{"formula": "amorphous SiO2 with 4.1 OH per nm²", "case": "band of the antisymmetric C-H stretch of CH3 bonded to C (2 modes per cell) at the reacting site after the step O-H* + Si(nPr)(OMe)3 → O-Si(nPr)(OMe)2* + MeOH, 1.5 nm² cell", "xc": "r2SCAN+rVV10", "remark": "such values missed their lab check in r2SCAN+rVV10; one small patch, and a learned potential made the glass; the product may have lower forms", "harmonic freq. (intensity-weighted avg.) [cm^-1]": 3092, "ν_anh (Morse estimate) [cm^-1]": 2964, "harmonic band position after H → D exchange [cm^-1]": 2291}
{"formula": "gas-phase reaction PCl2(SH) → PCl2 + SH", "xc": "PBE0-D3(BJ)", "length of the P-S bond to the dissociating ligand before dissociation [Å]": 2.108, "summed Wiberg-Mayer bond order to the departing ligand": 1.03, "relaxed force constant (1/compliance constant) of the scissile bond [N/m]": 227, "Bader fragment charge of the leaving ligand before dissociation [e]": -0.29, "vertical bond dissociation energy, electronic energy only [kJ/mol]": 267}
{"formula": "H-passivated GaP(001) with a 2×2 reconstruction", "case": "reaction Mg(C5H5)2(g) + H* → MgC5H5* + C5H6(g) (exchange with a surface group; the molecule's C atom bonds to the surface group's H atom, and the rest of the molecule stays on the surface) at a surface P atom, one H on each dimer, 1.18 nm² cell", "xc": "rev-vdW-DF2//r2SCAN+rVV10", "remark": "not checked against measurements", "E_a from the adsorbed state [eV]": 0.98, "ΔE_TS with reactants at infinite separation as reference [eV]": 0.33, "ΔE‡_rev (adsorbed products) [eV]": 0.63, "overall kinetic barrier for reaction and desorption (largest cumulative climb between any state and a later one) [eV]": 0.98}
{"formula": "MFM capacitor at V = 0 (film: Pca21 HfO2 (001), both electrodes: Pt (111))", "case": "8 cation planes thick, fcc Pt strained to fit the film, abrupt single-domain model, polarization counted from cubic fluorite, planes counted from the interface that the polarization points away from", "xc": "r2SCAN+rVV10", "remark": "not checked against measurements; the electrode is strained by up to 6.2%; an electrode reconstructed", "out-of-plane polar displacement of cations relative to anions in cation layer 2 [Å]": 0.30, "out-of-plane polar displacement of cations relative to anions in cation layer 3 [Å]": 0.31, "out-of-plane polar displacement of cations relative to anions in cation layer 4 [Å]": 0.31, "out-of-plane polar displacement of cations relative to anions in cation layer 5 [Å]": 0.31, "out-of-plane polar displacement of cations relative to anions in cation layer 6 [Å]": 0.32, "out-of-plane polar displacement of cations relative to anions in cation layer 7 [Å]": 0.34}
{"formula": "rhombohedral aluminum trifluoride", "case": "B interstitial (B_i), with the pure elements as reservoirs", "xc": "HSE06", "remark": "a lower state may be missing; not checked against measurements", "formation energy with the Fermi level at midgap [eV]": 4.59, "most stable charge state with the Fermi level at midgap [e]": 1, "ΔE_f(q = +3) with the Fermi energy at the VBM [eV]": -11.10, "ΔE_f(q = +1) with the Fermi energy at the VBM [eV]": -0.68, "ΔE_f(q = 0) with the Fermi energy at the VBM [eV]": 5.82, "ΔE_f(q = -1) with the Fermi energy at the VBM [eV]": 13.82}
{"formula": "LuNiSn4", "sg": "#65", "case": "axes a < c < b", "xc": "r2SCAN", "lattice constant a [Å]": 4.367, "b [Å]": 28.240, "c-axis lattice parameter [Å]": 4.399}
{"formula": "w-Al0.83Sc0.17N:Ga with Ga at 50% of cation sites", "case": "stress-free, one quasi-random Ga24Al16Sc8N48 cell, uniform polarization reversal through the layered hexagonal structure", "xc": "PBEsol", "remark": "the same calculation in r2SCAN+rVV10 missed its lab check; real films switch at far lower fields", "E_c,int from the path's maximum slope, forward direction [MV/cm]": 27.1, "E_c,int from the path's maximum slope, backward direction [MV/cm]": 26.9}
{"formula": "clean C54-TiSi2(001)", "case": "surface Ti atom (bonded to 8 Si, and to O of the adsorbate; level with the adsorbate-free surface's top heavy atom; one of 2 alike) beside intact adsorbed EtCOOH, coverage 0.64 per nm²", "xc": "r2SCAN+rVV10", "remark": "the thin slab distorts; the surface is metastable, as it has a lower form; a bond of the surface opens", "shortest Ti–Si bond length [Å]": 2.55, "largest bonded Ti–Si distance [Å]": 2.89, "Ti–O(ads) bond length [Å]": 2.32}
{"formula": "EtSH adsorbed on hydroxylated wurtzite ZnO(10-10), with 3.0 terminal OH, 3.0 bridging OH and 3.0 H2O per nm²", "case": "coverage 0.75 per nm², intact", "xc": "r2SCAN+rVV10", "remark": "at best metastable, as a reacted form is lower in r2SCAN+rVV10", "surface preparation energy (distortion to the adsorption geometry) [eV]": 0.04, "adsorbate distortion energy [eV]": 0.00, "interaction energy (E_int) of the distorted fragments, adsorbate and surface [eV]": -0.58, "nonlocal correlation contribution to the adsorption energy (dispersion) [eV]": -0.28}
{"formula": "TiCl4 adsorbed on hydroxylated bixbyite Y2O3(111), with 3.1 bridging OH per nm²", "case": "coverage 0.52 per nm², intact", "xc": "rev-vdW-DF2//r2SCAN+rVV10", "remark": "not checked against measurements; at best metastable, as a reacted form is lower in r2SCAN+rVV10", "energy of adsorption, negative when adsorption is favorable [eV]": -2.87}
{"formula": "single Hf atom on freestanding pristine monolayer 1H-MoSe2", "xc": "HSE06+rVV10 on r2SCAN+rVV10 geometries", "remark": "the same calculation in r2SCAN+rVV10 missed its lab check; the top is a crossing of two electronic states; a lower path may be missing; the highest hop lies on one face, not in the crossing", "saddle-point energy for permeation relative to the free atom [eV]": -1.92}
{"formula": "initially bare monoclinic ZrO2(-111), after adsorbing 6.8 HCl per nm²", "case": "1.33 nm² cell", "xc": "HSE06//r2SCAN+rVV10", "remark": "a rebuilt layer, which a real surface needn't reach", "modification-induced vacuum level shift, measured against the potential deep inside the slab [eV]": 1.67}
{"formula": "hydrogenated amorphous SiC with 42 atomic percent hydrogen (simulated as Si40C44H60)", "case": "reaction Si-Si + H2 → Si-H + H-Si of one molecule with one Si-Si bond, lowest found in a search over such bonds", "xc": "r2SCAN on r2SCAN+rVV10 geometries", "remark": "barely checked against measurements; the glass is a bond-switching model; probably about 0.2 eV too low, to judge by coupled cluster on molecules", "transition-state energy relative to the gas-phase molecule and pristine glass [eV]": 1.65}
{"formula": "gaseous AlC4H12N in the saturated vapor over solid Al2(NEt2)2H4", "case": "molecular crystal, space group P21/c, 2 formula units per primitive cell", "xc": "r2SCAN+rVV10//rev-vdW-DF2", "remark": "the same calculation in rev-vdW-DF2 missed its lab check on differences between like compounds; melting and decomposition are ignored; a very soft mode may overstate the entropy and pressure", "equilibrium mole fraction at the temperature corresponding to a vapor pressure of 1 mmHg": 6.3e-12}
{"formula": "gaseous Hacnac", "case": "name: 4-methylamino-3-penten-2-one", "xc": "ωB97M-V//ωB97X-D3(BJ)", "remark": "not checked against measurements; more diffuse functions might bind the anion more; the ion is at best metastable", "vertical detachment energy of the anion [eV]": 0.06}
{"formula": "gas-phase ion-pair formation e⁻ + SiEtCl3 → SiCl3⁻ + C2H5⁺ + e⁻", "xc": "r2SCAN-D4//ωB97X-D3(BJ)", "remark": "not checked against measurements", "thermodynamic threshold (T = 0 K) [eV]": 9.09}
{"formula": "gas-phase dissociation SiH(OEt)2 → SiH(OEt) + OEt", "xc": "PBE0-D3(BJ)//ωB97X-D3(BJ)", "remark": "not checked against measurements; a structure keeps a stray imaginary mode", "BDE(0 K) [eV]": 3.27}
{"formula": "Si2N2O", "sg": "Cmc21", "case": "P on Si's site next to interstitial H, charge 0, atom: P with 1 H at 1.42 Å, 1 O at 1.61 Å and 3 N at 1.69 to 1.89 Å, part of the defect", "xc": "HSE06 ΔSCF on r2SCAN geometries", "remark": "such values missed their lab check, which had only other elements", "P 2p binding energy minus that of phosphorus substituting for silicon in charge state +1 [eV]": -1.82}
{"formula": "Pt diffusion along the Σ5 (310)[001] symmetric tilt grain boundary in fcc Cu", "xc": "RPBE", "remark": "the same calculation in r2SCAN missed its lab check", "activation energy Q for diffusion parallel to [001], incl. any defect formation [eV]": 1.07, "activation energy Q for diffusion parallel to [1-30], incl. any defect formation [eV]": 1.21, "change in diffusion activation energy from bulk to boundary (direction of lowest activation energy) [eV]": -0.98, "effective boundary activation energy with segregation, Q_gb + E_seg, minus the bulk activation energy (lowest-Q direction) [eV]": -1.18}
{"formula": "CuCl2 (001) surface", "case": "reaction Cu* + 2 Cl* → Cu vacancy + CuCl2(g) at a top Cu atom (originally bonded to 4 Cl), 1.67 nm² cell", "xc": "r2SCAN+rVV10", "remark": "not checked against measurements; a lower magnetic state may exist", "energy to desorb the etch product [eV]": 3.57}
{"formula": "non-crystalline HfO2 with 6.7 surface OH groups per square nanometer", "case": "reaction [C5H13O2Si]* + Hf(MeCp)2Me(OMe) → Me* + [C5H13O2Si]Hf(MeCp)2(OMe)* (Hf(MeCp)2Me(OMe) = methoxo(methyl)bis(methylcyclopentadienyl)hafnium) at a full inhibitor layer of trimethoxy(propyl)silane (bound by Si(nPr)(OMe)3 + H* → SiC5H13O2* + CH4O; 2.5 per nm²), 1.19 nm² cell", "xc": "r2SCAN+rVV10", "remark": "not checked against measurements; from a constrained structure, not a true saddle; one patch of a glass that a learned potential made", "ΔE‡ relative to the separated reactants [eV]": 2.42, "activation barrier relative to the adsorbed state [eV]": 3.25}
{"formula": "a-MoO3 surface (4.1 OH nm⁻²) representing the native oxide of molybdenum", "case": "tricarbonyl(trimethylenemethane)ruthenium adsorbed on a full inhibitor layer of acetic acid (bound by AcOH + OH* → C2H3O2* + H2O; 4.1 per nm²), less one molecule per cell,, 1.46 nm² cell", "xc": "transition-state theory on r2SCAN+rVV10", "remark": "not checked against measurements; a structure isn't fully relaxed; one patch of a glass that a learned potential made; the reference layer relaxed to a lower form; with estimated vibrations", "decadic logarithm of the molecular desorption rate constant in s⁻¹ at 150 °C": 12.0}
{"formula": "the aqueous conversion of [MnCl3(H2O)2]⁻ (trigonal bipyramidal, sextet) to [MnCl3(H2O)3]⁻ (octahedral, sextet)", "case": "balanced by liquid water", "xc": "ωB97M-V/SMD//B3LYP-D4 with 12 explicit outer waters and a learned potential's vibrations", "remark": "not checked against measurements; unsure by about 10 kJ/mol", "standard Gibbs free energy change at 25 °C [kJ/mol]": 2.0}
{"formula": "H3O⁺-assisted Si–O bond cleavage by HF in the low-k organosilicate cluster model Si(OSiH3)2(CH3)-OSiH3 in aqueous solution", "case": "3 further explicit waters, etchant at 1 mol/L, its parts already together, an alternative to the lowest path found, associative path", "xc": "DLPNO-CCSD(T)/CBS//B3LYP-D4 plus ωB97M-V/SMD solvation", "remark": "this method missed its lab check", "largest free energy barrier at 25 °C measured from the reactants or any preceding minimum [kJ/mol]": 95.8}
{"formula": "gas-phase reaction Zr(NEt2)4 + HF → ZrF(NEt2)3 + HNEt2", "xc": "PBE0-D3(BJ)", "remark": "not checked against measurements; the reactants first form a complex; the barrier from the reactants' complex may be much higher", "single-step enthalpy barrier at 298 K from separated reactants [kJ/mol]": -46.8, "ΔS‡ (298 K, 1 bar), one step, relative to separated reactants [J/(mol K)]": -158}
{"formula": "symmetric Σ59 [1-10] (553) tilt grain boundary of fcc-Ir", "xc": "PBEsol", "remark": "not checked against measurements", "work of separation (W_sep) [J/m^2]": 4.32}
{"formula": "a shorted capacitor of polar (Pca21) Hf0.5Zr0.5O2 (001) between O-ended RuO2(100) electrodes", "case": "4 cation planes thick, ordered alloy, rutile RuO2 strained to fit the film, abrupt single-domain model, polarization counted from cubic fluorite, polarity named as it started, at the interface that the polarization points away from", "xc": "r2SCAN+rVV10", "remark": "not checked against measurements; the film distorted out of its phase; the film reconstructed here", "number of contacts per unit area between film Hf and electrode Ru atoms [per nm²]": 6.3, "d_min(Hf_film–Ru_electrode) [Å]": 3.01, "⟨d⟩ of Hf(film)–Ru(electrode) contacts [Å]": 3.17}
{"formula": "reaction Al(C2H5)3* → Al(C2H5)2* + C2H5* on Al/Ni-terminated NiAl(110) precovered with 1.8 (Cp) per nm²", "case": "1.64 nm² cell", "xc": "RPBE//rev-vdW-DF2", "remark": "only an estimate, as no saddle converged; the reactant is unbound in this method, so this means little", "E_TS − E_IS, with the adsorbed reactant as initial state [eV]": 0.04}
{"formula": "tetragonal P42/nmc Hf0.5Zr0.5O2 with Ba substituting 3.12% of the cation sites and charge-compensating vacancies on 1.56% of the O sites", "case": "clamped to the polar phase's (111) plane at +2% biaxial strain, in its own lowest orientation, one quasi-random Zr16Hf15BaO63 cell", "xc": "r2SCAN", "remark": "the same calculation in r2SCAN+rVV10 missed its lab check; the tetragonal cell is distorted, and is tetragonal only on average", "mean static dielectric constant at fixed strain": 30.3, "strain-clamped static relative permittivity normal to the film, c axis at about 55° to the normal": 26.4, "smallest principal component of the clamped static dielectric tensor": 25.2, "ε_2^S (static, ε_1^S ≤ ε_2^S ≤ ε_3^S, principal values)": 27.1, "largest eigenvalue of the static dielectric tensor at fixed strain": 38.6}
{"formula": "amorphous Si3N4 with surface densities of 4.3 NH2 and 4.3 NH per nm²", "case": "reaction N-H* + Ru(acac)3 → N-Ru(acac)2* + Hacac (Ru(acac)3 = tris(acetylacetonato)ruthenium), 2.33 nm² cell, gas at 10 Pa", "xc": "transition-state theory on optB88-vdW//r2SCAN+rVV10", "remark": "r2SCAN+rVV10 missed its lab check on sticking probabilities; its edge-sharing tetrahedra may be unusually reactive; one patch of a glass that a learned potential made; the slab has a lower form", "Arrhenius activation energy E_a with the adsorbed state as initial state, T = 250 °C [eV]": 1.49, "common logarithm of the forward reaction rate coefficient (per second, from the adsorbed state) at 250 °C": -1.7, "base-10 logarithm of the reverse rate coefficient in s⁻¹ at 250 °C": 7.9, "log10 of the reactive sticking coefficient at 250 °C": -10.0}
{"formula": "amorphous InGaZnO4", "case": "O atom (bonded to 3 In and 1 Zn at 2.02 to 2.27 Å), defect-free, quenched sample 2", "xc": "HSE06 on r2SCAN geometries", "remark": "such values missed their lab check; a learned potential made the glass", "electric quadrupole coupling constant C_Q of the O-17 nucleus [MHz]": 0.57}
{"formula": "reaction Al(Cp)* → Al* + (Cp)* on Al-terminated θ-CuAl2(001) precovered with 10.9 Al per nm²", "case": "1.46 nm² cell", "xc": "optB88-vdW//rev-vdW-DF2", "remark": "the same calculation in rev-vdW-DF2 missed its lab check on clean surfaces' barriers; it binds differently on the clean surface; the clean surface's value is doubtful", "transition-state destabilisation relative to the clean surface, both energies referenced to the gas (positive = less stable) [eV]": -0.35}